Computed values

HSE06 run on MgBe3Te4 [Pmn21, #31] finished: calculated smallest valence-to-conduction band separation at the same k-point = 3.03 eV
r2SCANh run on Mg3MoN4 [Pmn21, #31] finished: calculated smallest valence-to-conduction band separation at the same k-point = 4.29 eV, calculated band gap with SOC = 4.20 eV, density = 3.68 g/cm³, E_compound − E_competing phases = -74 meV atom⁻¹
r2SCAN run on LiSr3AlSb2Se2 [P2/m, #10] finished: calculated smallest valence-to-conduction band separation at the same k-point = 0.77 eV
HSE06 run on Be5TiN4 [Pmma, #51] finished: calculated smallest valence-to-conduction band separation at the same k-point = 1.75 eV